DFT results

tetragonal Cs₅AgBr₄ [#139] by r²SCAN + spin-orbit coupling => SOC-induced valence-band spin splitting 0.00 meV, k-linear spin-splitting coefficient of the valence band 0.00 eV Å, spin-splitting energy ΔE (CB) 0.00 meV, k-linear conduction-band spin-splitting coefficient 0.00 eV Å
monoclinic CsK₂InCl₄ [#10] by r²SCAN + spin-orbit coupling => SOC-induced valence-band spin splitting 0.00 meV, k-linear spin-splitting coefficient of the valence band 0.00 eV Å, spin-splitting energy ΔE (CB) 0.00 meV, k-linear conduction-band spin-splitting coefficient 0.00 eV Å